At the r2SCAN+rVV10 level, Cs2CuBr3 (space group C2/c) shows a density-of-states mass of conduction electrons of 0.37 m₀, a N_C (300 K) of 5.5e+18 cm^-3, an energy offset of the second conduction band from the first of 0.98 eV, an effective hole mass of 9.6 m₀, a hole DOS mass m_dh of 13 m₀ and a valence band effective density of states N_v at 300 K of 1.1e+21 cm^-3. According to r2SCAN, HfCeSr4O8 (space group P2/m, monoclinic) has a density-of-states mass of conduction electrons of 14 m₀, a N_C (300 K) of 1.3e+21 cm^-3, an energy offset of the second conduction band from the first of 0.19 eV, an effective hole mass of 4.1 m₀, a hole DOS mass m_dh of 4.8 m₀ and a valence band effective density of states N_v at 300 K of 2.6e+20 cm^-3. According to r2SCAN+rVV10, PuY3K4Se8 (space group R-3m, rhombohedral) has a density-of-states mass of conduction electrons of 9.1 m₀, a N_C (300 K) of 6.9e+20 cm^-3, a CB1–CB2 separation within the CBM spin channel of 0.01 eV, an exchange splitting between the conduction band minima of the two spin channels of 0.55 eV, a hole DOS mass m_dh of 15 m₀ and a valence band effective density of states N_v at 300 K of 1.5e+21 cm^-3. At the r2SCAN+rVV10 level, AgBaTeCl (space group P4/nmm, tetragonal) shows a density-of-states mass of conduction electrons of 0.40 m₀, a N_C (300 K) of 6.2e+18 cm^-3, an energy offset of the second conduction band from the first of 0.58 eV, an effective hole mass of 0.84 m₀, a hole DOS mass m_dh of 1.8 m₀ and a valence band effective density of states N_v at 300 K of 6e+19 cm^-3. According to r2SCAN+rVV10, AgCl2 (space group C2/m, monoclinic) has a density-of-states mass of conduction electrons of 13 m₀, a N_C (300 K) of 1.1e+21 cm^-3, a CB1–CB2 separation within the CBM spin channel of 0.00 eV, an effective hole mass of 2.1 m₀, a hole DOS mass m_dh of 3.4 m₀ and a valence band effective density of states N_v at 300 K of 1.6e+20 cm^-3. According to r2SCAN, LiSiB6 (space group Cmce) has a density-of-states mass of conduction electrons of 0.93 m₀, a N_C (300 K) of 2.2e+19 cm^-3, an energy offset of the second conduction band from the first of 0.96 eV, an effective hole mass of 1.4 m₀, a hole DOS mass m_dh of 3.0 m₀ and a valence band effective density of states N_v at 300 K of 1.3e+20 cm^-3. According to r2SCAN+U, AuCoRb2O4 (space group Amm2, orthorhombic) has a density-of-states mass of conduction electrons of 6.4 m₀, a N_C (300 K) of 4.1e+20 cm^-3, a CB1–CB2 separation within the CBM spin channel of 0.11 eV, an effective hole mass of 19 m₀, a hole DOS mass m_dh of 24 m₀ and a valence band effective density of states N_v at 300 K of 3e+21 cm^-3. At the r2SCAN+rVV10 level, C6H7IO3 (space group P21, monoclinic) shows a density-of-states mass of conduction electrons of 4.3 m₀, a N_C (300 K) of 2.3e+20 cm^-3, an energy offset of the second conduction band from the first of 0.00 eV, an effective hole mass of 2.6 m₀, a hole DOS mass m_dh of 3.3 m₀ and a valence band effective density of states N_v at 300 K of 1.5e+20 cm^-3.